Simulation summary

- ordered BeZn<sub>2</sub>S<sub>2.5</sub>Se<sub>0.5</sub> (space group P3m1, no. 156): MACE-MPA-0 (machine-learned potential) (remark: without LO-TO splitting) maximum zone-center phonon frequency (no LO-TO splitting) 551 cm^-1
- Cu<sub>2</sub>HgIn<sub>2</sub>Se<sub>5</sub> (space group Cm, no. 8): r²SCAN Se–neighbour distance averaged over the 4 closest atoms 2.556 angstrom
- ordered Mg<sub>0.4</sub>Zn<sub>0.6</sub>Se<sub>0.8</sub>Te<sub>0.2</sub> (space group Imm2, no. 44): HSEsol+SOC calculated lowest direct bandgap 1.990 eV
- Nb<sub>2</sub>V<sub>3</sub>Al (space group R-3m, no. 166): BEEF-vdW N(E) within ~0.4 eV of E<sub>F</sub> 1.142 states/eV per atom